{"formula": "Kr + Te system (two neutral atoms in free space)", "case": "lowest-energy state found, classical scattering from the repulsive branch, Te incident on Kr at rest, as a function of laboratory energy", "xc": "scalar-relativistic r²SCAN", "remark": "not checked against measurements", "nuclear stopping cross section at 252 eV [eV Å²]": 659, "nuclear stopping cross section at 757 eV [eV Å²]": 1210, "nuclear stopping cross section at 2523 eV [eV Å²]": 2210, "nuclear stopping cross section at 7568 eV [eV Å²]": 3450}
{"formula": "clean Ru(0001)", "case": "surface Ru atom (bonded to 9 Ru, and to Mo of the adsorbate; 0.1 Å below the adsorbate-free surface's top heavy atom) beside intact adsorbed MoCl5, θ = 0.99 nm⁻²", "xc": "r²SCAN ΔSCF on r²SCAN+rVV10 geometries", "remark": "its lab check passed, but had no case like this", "Ru 3d5/2 binding energy (referenced to the Fermi level, calibrated to one measured line) [eV]": 279.72, "Ru 3d5/2 chemical shift referenced to the substrate's own Ru 3d5/2 line [eV]": -0.27, "initial-state component of the Ru 3d5/2 binding energy shift with respect to the substrate line [eV]": -0.26, "final-state contribution to the Ru 3d5/2 core-level shift relative to the substrate peak [eV]": -0.01}
{"formula": "reaction Ir(acac)3(g) + 11/6 (CH3)3CNH2(g) → Ir(s) + 6 CH3C(CH2)OH(g) + 5/6 CH3CCH(g) + 11/6 HCN(g)", "case": "acac: acetylacetonate", "xc": "ωB97M-V with measured sublimation enthalpies", "remark": "this method missed its lab check", "ΔH(298 K) of reaction [eV]": 7.09}
{"formula": "Zn+V co-substituted rocksalt AlN (cation-site fractions: 33.3% Zn, 16.7% V)", "case": "fully relaxed Al₂₄Zn₁₆V₈N₄₈ supercell, one special quasi-random structure", "xc": "DFT (r2SCAN)", "remark": "the same calculation in r2SCAN+rVV10 missed its lab check", "energy above the wurtzite phase [meV per formula unit]": 368.8}
{"formula": "gaseous In(NHMe)3", "case": "name: tris(methylamido)indium", "xc": "ωB97M-V//ωB97X-D3(BJ)", "E(cation, optimized) − E(cation, neutral geometry) [eV]": -0.59}
{"formula": "aq. H₂O₂ oxidation of Ga(OH)₂(H₂O)-SbH₂ (Ga-Sb bond, GaSb cluster model)", "case": "3 additional explicit waters, etchant concentration 1 mol L⁻¹, via a stepwise oxidation mechanism, not the lowest route located", "xc": "ωB97M-V/SMD//B3LYP-D4", "remark": "this method missed its lab check; a closed shell was kept, though an open one is lower; probably too high, as this functional overestimates saddles with a long O-O bond; the metal has fewer neighbors than in many solids, so may react far more easily than its film; the metal may hold too few waters; ωB97M-V's barriers on metals are below measured ones", "Gibbs energy of activation at 25 °C taken as the largest increase from the reactants or any preceding minimum [kJ/mol]": 119.1}
{"formula": "clean RuAl(110) surface", "case": "intact adsorbed AlH3(NMe3), θ = 1.00 nm⁻²", "xc": "r²SCAN on r²SCAN+rVV10 geometries", "remark": "partly dissociated, with a bond stretched by over 18%", "Φ (with adsorbate) [eV]": 3.45}
{"formula": "pristine (010) facet of Pnma NiSi (smallest lattice constant b)", "case": "W atom (bonded to 6 F, and to Si of the surface) of intact adsorbed WF6, θ = 0.89 nm⁻²", "xc": "PBEsol ΔSCF on r²SCAN+rVV10 geometries", "remark": "not checked against measurements; the thin slab distorts; the surface is metastable, as it has a lower form; partly dissociated, with a bond stretched by over 18%; at best metastable, as a reacted form is lower; less sure for a transition metal in a compound", "E_B(W 4f7/2) + Φ(adsorbate-free surface) − E_B(W 4f7/2 of W bonded to 6 F in gas-phase WF₆) [eV]": -6.63}